First-principles data

crystal	space group	system	theory	DOS(E_F) [per eV per atom]
ScMo2O6 (scandium molybdenum oxide)	P42/mnm	non-spin-polarized	r2SCAN	0.286